Simulation summary

| formula | space group | theory | alloy formation enthalpy from the Pm parent compounds Cd3BeS2Te2 and Zn3BeS2Te2 [meV/atom] |
|---|---|---|---|
| Zn2CdBeS2Te2 | Pm | DFT-PBEsol | -1.962 |